r2SCAN meta-GGA gives neutral v_Ta in VTaO4 in I4_1md, no. 109 (at the Ta-rich extreme) a formation energy of 6.88 eV.
r2SCAN meta-GGA predicts that neutral V_N in Zr4UN5 in I4/m, no. 87 (at the N-rich extreme) has a formation energy of 3.94 eV.
HSE06 hybrid DFT gives neutral V_O in Na2SiO3 (disodium metasilicate) in Cmc2_1, no. 36 (at the O-rich extreme) a formation energy of 5.79 eV.
r2SCAN+rVV10 predicts that neutral V_Al in AlSb (aluminium antimonide) (at the Al-rich extreme) has a formation energy of 3.18 eV.